Computed values

With DFT (PBEsol), we obtain for polar orthorhombic Hf₀.₅Zr₀.₅O₂ with both Si substitution (3.12% of cation sites) and uncompensated O-site vacancies (3.12% of O sites) (at zero stress, single quasirandom Zr₁₆Hf₁₅SiO₆₂ supercell without domain walls, tensor axes: 1 long axis, 3 along P (P = 0 in fluorite)) (remark: not checked against measurements) a piezoelectric stress constant e33 of -1.21 C/m2, a piezoelectric stress constant e31 of -1.47 C/m2, a piezoelectric stress constant e32 of -1.65 C/m2, a piezoelectric stress constant e15 of -0.18 C/m2 and a piezoelectric stress constant e24 of 0.64 C/m2.

With DFT-LDA, we obtain for wurtzite AlN with 16.7% Zn and 16.7% Zr on the cation sublattice ((0001) film, -1% biaxial strain, one Al₃₂Zn₈Zr₈N₄₈ SQS, single-domain) (remark: not checked against measurements) a piezoelectric stress constant e33 of 2.02 C/m2, a piezoelectric stress constant e31 of -0.80 C/m2, a piezoelectric stress constant e15 of -0.45 C/m2 and an effective piezoelectric stress coefficient e31,f of a clamped film of -1.76 C/m2.

Calculations on wurtzite GaN doped with 8.33% Lu on the cation sites ((0001) film, -2% biaxial strain, one Ga₄₄Lu₄N₄₈ SQS, single-domain) with DFT-LDA (remark: not checked against measurements) yield a piezoelectric stress constant e33 of 0.68 C/m2, a piezoelectric stress constant e31 of -0.63 C/m2, a piezoelectric stress constant e15 of -0.42 C/m2 and an effective piezoelectric stress coefficient e31,f of a clamped film of -0.84 C/m2.

Calculations on HfO₂:Ti (Pca2₁, Ti on 6.25% of cation sites) (single-domain (111) epitaxial film at +1% in-plane biaxial strain, single Hf₃₀Ti₂O₆₄ SQS, 1 ∥ long axis, 3 ∥ polarization defined relative to the fluorite phase) with DFT (r2SCAN) (remark: not checked against measurements) yield a piezoelectric stress constant e33 of -1.76 C/m2, a piezoelectric stress constant e31 of -3.41 C/m2, a piezoelectric stress constant e32 of -2.09 C/m2, a piezoelectric stress constant e15 of -0.63 C/m2 and a piezoelectric stress constant e24 of 0.52 C/m2.